DFT results

Calculations on tetragonal PbHg$_{2}$P$_{2}$ [P$\bar{4}$m2] (at 1.5 GPa) with PBE yield a (V − V$_{0}$)/V$_{0}$ of -2.583 %.
With r2SCAN, we obtain for hexagonal Ba$_{3}$P [P6$_{3}$/mcm] (at 6 GPa) a (V − V$_{0}$)/V$_{0}$ of -43.08 %.